Simulation summary

Ti5Ge2N8 (space group Cmmm, orthorhombic) by DFT-r2SCAN => calculated E_gap 0.00 eV
K2ZnGeS4(10-1) (space group C2/c, monoclinic) by DFT-r2SCAN => ionization potential (IP) 4.90 eV
Mg3HfTaN5 (space group P-1, triclinic) by HSEsol => formation energy per atom -1.41 eV/atom
MgCN2 (space group R-3m, rhombohedral) by DFT-HSE06 => calculated E_g (direct) 5.94 eV
K2CuV2O7 (space group P-42_1m, tetragonal) by r²SCAN+rVV10 => shear elastic modulus 21 GPa, Young modulus 55 GPa
Ba3CdCo2O6 (space group C2, monoclinic), bands: r2scan, kelvin: 600 by r²SCAN+DMFT on the frontier bands at 600 K => instantaneous local moment √⟨m_z²⟩ from DMFT for the frontier bands 2.98 μ_B
ScSbO4 (space group I4_1md, tetragonal), temperature: 300 by DFT-r2SCAN => largest principal value of the r2SCAN BTE lattice thermal conductivity tensor at 300 K 22.07 W/m-K, κ_L (avg., isotopically pure, 300 K, r2SCAN-BTE) 19.70 W/m-K, four-phonon (4ph) share of scattering among the phonons responsible for heat transport at 300 K from the Peierls–Boltzmann equation in r2SCAN 3.0 %, mean free path above which phonons carry half of the heat at 300 K (Boltzmann transport, r²SCAN) 74.5 nm, aa component of the lattice thermal conductivity tensor at 300 K (BTE with r2SCAN force constants) 18.40 W/m-K, phonon thermal conductivity along b at 300 K from r²SCAN Boltzmann transport calculations 18.40 W/m-K
BaPt4Sn6P6 (space group R-3, rhombohedral) by DFT-r2SCAN => formation energy per atom -0.64 eV/atom
BaSrAu3 (space group Cmcm, orthorhombic) by DFT-r2SCAN => magnetic moment 0.00 Bohr magnetons per atom
OsTe2 (space group Pa-3, cubic), temperature: 600, bands: hse06, doping: 21 by r²SCAN's bands fitted to HSE06's (without spin-orbit coupling) => signed HSE06 gap of the bands employed (negative when valence and conduction bands overlap) 0.48 eV
Hf4Ta5C6 (space group Cm, monoclinic) by DFT-PBEsol => magnetic moment 0.00 Bohr magnetons per atom
Ca2IrO4 (space group P-62m, hexagonal) by DFT-r2SCAN => formation energy per atom -2.24 eV/atom
CuMg3O4 (space group P4_122, tetragonal) by r²SCAN+U+rVV10 => magnetic moment 0.00 Bohr magnetons per atom
ordered chalcopyrite ZnSnP2(111) by DFT-r2SCAN (remark: may be polar) => specific surface energy 0.96 J m-2
BeCN2 (space group Pna2_1, orthorhombic) by DFT-r2SCAN => R(58.4 nm) from TDDFT 31.2 %, R(30.4 nm) from TDDFT 3.05 %, TD-DFT optical penetration depth δ_p at λ = 58.4 nm 4.7 nm, TD-DFT optical penetration depth δ_p at λ = 30.4 nm 17.5 nm
Zr3Zn (space group Pm-3n, cubic), spin-orbit: if heavy by linear response in r²SCAN => electron-phonon coupling constant 0.67